First-principles data

Formula  Symmetry  System  Theory  Magnetic moment on the S atom [Bohr magnetons]
Ni  Fm-3m  adsorbed atomic S on the (111) surface, unreconstructed, with the A step (close-packed, with a square microfacet), on the vicinal (557) surface with terraces 12.0 Å wide, one S per 7.3 Å of step, with S at the step, bonded to 2 Ni of the step's foot, 2 Ni of the step's edge and 1 Ni of the terrace  r²SCAN+rVV10 on rescaled PBEsol geometries  0.1